Simulation summary

Compound; System; Method; Remark; Isotropic ¹⁷O hyperfine coupling [MHz]; Principal ¹⁷O hyperfine value (smallest in size) [MHz]; Principal ¹⁷O hyperfine value (middle in size) [MHz]; Principal ¹⁷O hyperfine value (largest in size) [MHz]
amorphous Ga-Zn mixed oxide with a molar Ga-to-Zn ratio of 1:2; "O atom (neighbours Zn at 1.92 Å (which has 3 O), Zn at 1.95 Å (4 O), Zn at 1.97 Å (4 O), Zn at 2.10 Å (4 O); 2.84 Å from the defect) at an O vacancy holding one H (charge 0; as H on metal; the missing O was bonded to 4 Zn; nearest metals Zn at 1.5 Å, Zn at 1.6 Å, Zn at 1.8 Å, Zn at 2.4 Å and Zn at 3.5 Å)"; DFT-r2SCAN; "not checked against measurements; a learned potential made the glass; this form is never the stable one in HSE06"; -45.5; -34.3; -34.4; -67.7
amorphous 4:1:1 indium-gallium-zinc oxide; "O atom (neighbours In at 2.11 Å (which has 4 O), In at 2.11 Å (5 O), In at 2.24 Å (5 O); 2.19 Å from the defect) at an O vacancy with one H 3.5 Å away (charge 0; as H on metal; the missing O was bonded to 2 In, 1 Ga and 1 Zn; the metals nearest to the vacant site are Zn at 1.9 Å, In at 1.9 Å, Zn at 2.7 Å, In at 2.7 Å and In at 3.5 Å)"; DFT-r2SCAN; "not checked against measurements; a learned potential made the glass; it may ionize in a larger cell; this form is never the stable one in HSE06"; -55.1; -37.0; -37.4; -91.0